{"formula": "an intermediate of the gas-phase ligand exchange AlH(CH3)2 + AlI3 → AlH(CH3)I + Al(CH3)I2", "case": "singlet, with both the old and the new bonds", "xc": "ωB97X-D3(BJ)", "molar entropy at 298 K and 1 bar referenced to the isolated reactants [J/(mol K)]": -183.6, "additional inter-reactant Al–Al bond distance [angstrom]": 2.82, "additional inter-reactant Al–Al bond order (Mayer)": 0.16, "overall charge on the first reactant's atoms by Hirshfeld (stockholder) partitioning [e]": 0.04}